{"formula": "RbAuH2S2", "sg": "Pm", "xc": "DFT-PBEsol", "energy of formation [eV/atom]": -0.4}
{"formula": "monoclinic MgAgAlTe₃", "sg": "Cm", "xc": "DFT-PBEsol", "mean electron mass [m_e]": 0.14}
{"formula": "orthorhombic Ta₃W₂Mo", "sg": "Cmmm", "case": "(100) biaxial strain, ε = -0.5%", "xc": "DFT-r2SCAN", "density of states within about 0.4 eV of the Fermi level [states/eV per atom]": 0.742, "mean in-plane stress, positive in tension [GPa]": -1.465}
{"formula": "O2ClF", "sg": "Cc", "xc": "r²SCAN+D3(BJ)", "calculated smallest direct gap [eV]": 4.000}
{"formula": "monoclinic NaCP", "sg": "Cm", "case": "under 0.5 GPa", "xc": "DFT (LDA)", "volume [Å³/atom]": 19}
{"formula": "tetragonal Al₂GeS", "sg": "I-42d", "case": "under 4 GPa", "xc": "DFT-PBEsol", "onset of strong absorption (10 per μm) [eV]": 2.066, "reflectance at 589 nm [%]": 39.70, "refractive index at 589 nm": 4.336, "extinction coefficient at 589 nm": 0.537, "refractive index at 193 nm": 1.563, "extinction coefficient at 193 nm": 2.203}
{"formula": "orthorhombic MgHgZn₂Te₄", "sg": "Fmm2", "xc": "DFT-HSE06", "volume [Å³/atom]": 32}
{"formula": "V5Au7", "sg": "C2/m", "xc": "DFT-r2SCAN", "net moment [μB/atom]": 0.9}
{"formula": "cubic FeNi₃S₄", "sg": "P-43m", "case": "(001) biaxial strain, ε = +1%", "xc": "DFT-PBEsol", "density [g/cm³]": 4.608, "mean distance to the nearest neighbour [Å]": 2.162, "shortest distance from Fe to its first shell of neighbours [Å]": 2.152, "longest distance from Fe to its first shell of neighbours [Å]": 2.152, "strain normal to the (001) plane [%]": -0.511}
{"formula": "tetragonal La₄PSe₃", "sg": "I4/mmm", "case": "(001) biaxial strain, ε = +0.75%", "xc": "DFT-r2SCAN", "density of states within about 0.2 eV of the Fermi level [states/eV per atom]": 0.498, "energy relative to the unstrained cell [meV/atom]": 1.950, "mean in-plane stress, positive in tension [GPa]": 1.404}
{"formula": "BaSr4La4", "sg": "I4/mmm", "xc": "SevenNet-l3i5 (machine-learned potential)", "energy of formation [eV/atom]": 0.2}
{"formula": "orthorhombic CdAl₂O₄", "sg": "Imma", "xc": "HSE03", "bulk modulus [GPa]": 197}